Calculated properties

At the SevenNet-l3i5 (machine-learned potential) level, Cu$_4$GaGe$_3$ in R3 shows an E$_{form}$ of 0.09 eV atom⁻¹.
At the r²SCAN level, RbCrTe2 in C2/c shows a net magnetic moment μ of 0.00 μ_B/atom.
According to WC, H$_4$SrTi in R$\bar{3}$m (P = 2 GPa) has a DOS within ~0.2 eV of E$_F$ of 0.346 states/eV per atom.
In experiments on HfS2 (phase not stated), the band gap is 1.96 eV (single crystal, 298 K, indirect, E perpendicular to c, optical transmission). According to TASK, HfS$_2$ in Pnma has a theoretical VBM–CBM gap of 1.17 eV.
According to optB88-vdW, BaGePd$_3$ in I4mm has a DOS within ~0.2 eV of E$_F$ of 0.324 states/eV per atom.
At the AM05 level, FeRh$_5$ in P4/mmm shows a net magnetic moment μ of 0.00 μ_B/atom.
According to r²SCAN, Sr4PbSnS6 in C2/m has a ρ of 4.436 g/cm3, a nearest-neighbor distance averaged over all atoms of 2.987 Å, a cell parameter a of 7.347 Å, a lattice parameter b of 12.77 Å, a length of lattice vector c of 7.347 Å and a lattice angle β of the conventional cell of 109.3 deg.
At the revPBE0 level, Br$_6$In$_2$RbY in R3 (+1.6% (10$\bar{1}$0) biaxial strain, out-of-plane dimension fixed) shows a theoretical direct band gap of 5.088 eV.
At the r²SCAN level, CoFePd$_6$ in P4/mmm (ε$_{biax}$ = -2.25% in the (001) plane) shows a DOS within ~0.2 eV of E$_F$ of 0.691 states/eV per atom, a spin polarization near the Fermi level of -49.65 %, a largest local magnetic moment (spin contribution) of 3.572 μ_B, an atomic orbital magnetic moment (most magnetic element) of 0.052 μ_B, a strain-induced change in total energy of 9.775 meV atom⁻¹ and an avg. in-plane stress (+ = tension) of -4.982 GPa.
According to HSE, B$_6$TiV in Cm has a B$_0$ of 266 GPa.
At the DFT-LDA level, Al$_3$Ga$_3$N$_5$P in Pmm2 (-1.5% [010] uniaxial strain) shows a DOS within ~0.4 eV of E$_F$ of 0.047 states/eV per atom.
According to PET-OMat-S (machine-learned potential), FeMnS$_3$ in P2$_1$/m has a Voigt–Reuss–Hill shear modulus of 43.92 GPa, a polycrystalline Young's modulus (Hill) of 102.8 GPa, a Voigt-Reuss-Hill Poisson ratio ν$_{VRH}$ of 0.171, a longitudinal acoustic velocity (polycrystalline average) of 4.983 km/s, a polycrystalline transverse sound velocity of 3.139 km/s and a Debye temperature derived from elastic moduli of 413.2 K.
At the PET-OMat-S (machine-learned potential) level, Al$_2$CuRh in P4/mmm shows an E$_{form}$ of -0.64 eV atom⁻¹.
At the TPSSh level, Ge$_4$STe$_3$ in R3m (+1% (0001) biaxial strain, out-of-plane dimension fixed) shows a theoretical direct band gap of 0.683 eV.
At the r²SCAN level, Ge4SSe2Te in P4/mmm shows an E$_{form}$ of -0.07 eV atom⁻¹.
At the PBEsol+SOC level, NpOSe in P4/nmm shows a net magnetic moment μ of 0.89 μ_B/atom.